{"formula": "AlCu2O4Sc", "sg": "C2/m, #12", "xc": "DFT (r2SCAN)", "mean distance from the Sc site to its 6 nearest neighbours [Å]": 2.097}